{"compound": "Nb3Mn2Pd", "space_group": "P4/mmm, no. 123", "method": "HSE", "theoretical Eg [eV]": 0.00}
{"compound": "Be3Zn3S4Te2", "space_group": "P3m1, no. 156", "method": "PBEsol+D3", "theoretical Eg [eV]": 1.34}
{"compound": "BaGaInS4", "space_group": "P4/nbm", "system": "on the lattice of SrGaInS4", "method": "M06-2X", "theoretical Eg [eV]": 6.14}
{"compound": "W2IrCo", "space_group": "I4/mmm, no. 139", "method": "GGA-PBEsol", "theoretical Eg [eV]": 0.00}
{"compound": "MgLuCuP2", "space_group": "P3m1", "method": "HSEsol", "theoretical Eg [eV]": 0.57}
{"compound": "ZrRu2Si", "space_group": "Fm-3m", "method": "LC-ωPBE", "theoretical Eg [eV]": 5.11}
{"compound": "Pd3Au", "space_group": "R-3m, no. 166", "method": "WC", "theoretical Eg [eV]": 0.00}
{"compound": "wurtzite CdSe", "space_group": "P63mc", "system": "+2.25% shear strain between [1-100] and [0001]", "method": "r2SCANh", "theoretical Eg [eV]": 1.61, "expt.": "unstrained CdSe (α, P63mc): band gap = 1.74 eV (298 K)"}